First-principles data

1. Ni6FeMn in P4/mmm: MACE-MPA-0 (machine-learned potential) lowest zone-center optical phonon frequency (negative if imaginary) 149.0 1/cm
2. Mg5Co9P7 in P-6, +1% uniaxial strain along [0001]: GGA-PBEsol lattice constant a 9.065 Å, c 3.607 Å, ρ_calc 5.621 g/cc, average nearest-neighbor distance 2.276 Å, shortest Mg–X distance (X in the first shell) 2.467 Å, largest Mg–ligand distance in the first coordination shell 3.130 Å
3. β-Si3N4 in P63/m, started as P63: GGA-PBEsol ρ_calc 3.151 g/cc, average nearest-neighbor distance 1.741 Å, lattice constant a 7.648 Å, c 2.919 Å, min. NN distance for Si 1.738 Å [lab value: density = 3.1 g/cm³ (β, ceramic, hot-pressed), a = 7.61, c = 2.91 Å (β)]
4. Al3NiW in I4mm, at 10 GPa: GGA-PBE lattice constant a 3.060 Å, c 14.29 Å, ρ_calc 8.024 g/cc, average nearest-neighbor distance 2.550 Å, shortest Ni–X distance (X in the first shell) 2.475 Å, largest Ni–ligand distance in the first coordination shell 3.060 Å
5. NiTe, sheet, +1.2% biaxial strain in its plane: r²SCAN E_vac − EF 4.56 eV
6. CoFeB2 in P2_1/m: GGA-PBEsol lattice constant a 3.930 Å, b-axis length 3.005 Å, c 5.207 Å, ρ_calc 7.369 g/cc, average nearest-neighbor distance 1.952 Å, lattice angle β of the conventional cell 90.70 degrees
7. AsTaO4 in Pnna: GGA-PBE (remark: doubtful) directionally averaged hole effective mass (harmonic mean) 5.919 m₀
8. SnZrPb2O6 in Amm2: GGA-PBEsol average volume per atom 14.0 Å³/atom
9. SnO2, free-standing 2D crystal, +2% in-plane uniaxial strain perpendicular to the shortest lattice vector, other dimensions fixed: HSE calculated band gap 4.26 eV
10. Al8Co3Ir5 in Amm2, +2% isotropic strain within the (100) plane: DFT-LDA largest Co–ligand distance in the first coordination shell 3.008 Å, strain component in the direction normal to (100) -1.641 %
11. AlGa2As3 in I-4m2: HSE06@PBE calculated direct band gap 1.638 eV
12. Ni3Zn3Ge2 in Pmm2, +1.12% shear strain between [001] and [010]: r2SCAN+rVV10 density of electronic states g(E) within roughly 0.2 eV on either side of the Fermi level 0.369 states/eV per atom, strain energy per atom 0.244 meV per atom, shear stress 0.558 GPa
13. Nb2W2GeSi7 in Pm: GGA-PBEsol ρ_calc 8.073 g/cc, average nearest-neighbor distance 2.631 Å, lattice constant a 4.621 Å, b-axis length 4.591 Å, c 7.976 Å, lattice angle β of the conventional cell 90.51 degrees
14. W7Ru in Im-3m: SevenNet-l3i5 (machine-learned potential) (remark: without LO-TO splitting) highest Γ-point phonon frequency 213 1/cm
15. PdMoS4 in Imma: PET-MAD-S 1.6 (machine-learned potential) compression modulus 46 GPa
16. Cu4OS in P-43m, +1% uniaxial deformation along [111]: PBE+D3(BJ) strain energy per atom -0.016 meV per atom, axial stress under uniaxial loading (tensile positive) -0.064 GPa
17. In4PAs3 in Pm: PBE+D3(BJ) heat of formation -0.19 eV per atom
18. TiSe2 in P6_3/mmc: rVV10 lowest zone-center optical phonon frequency (negative if imaginary) 21.16 1/cm
19. SnGe in P3m1, -3.6% uniaxial strain along [0001]: GGA-PBEsol mean ε_trans 0.899 %
20. Lu2O2Se in P-3m1: GGA-PBEsol (remark: doubtful) mean distance between the lutetium site and the 4 closest atoms 2.218 Å
21. ZnSiN2 in R3m, uniaxially strained by -2.25% along [11-20], zero transverse strain: PET-OMAD-S (machine-learned potential) strain energy per atom 5.644 meV per atom, axial stress under uniaxial loading (tensile positive) -7.749 GPa
22. Al2InN3 in Immm: GGA-PBEsol ε∞ (isotropic average) 6.459, polarization-averaged long-wavelength refractive index 2.542
23. FeCl2 in C2/m, +1.5% uniaxial strain along [010], other dimensions held: rev-vdW-DF2 (remark: not the ground state; doubtful) density of electronic states g(E) within roughly 0.4 eV on either side of the Fermi level 0.947 states/eV per atom
24. AlInO3 in R3c, +4.5% isotropic strain within the (11-20) plane: GGA-PBEsol lattice constant a 5.291 Å, c 13.98 Å, ρ_calc 5.806 g/cc, average nearest-neighbor distance 1.951 Å, shortest O–X distance (X in the first shell) 1.884 Å, largest O–ligand distance in the first coordination shell 2.317 Å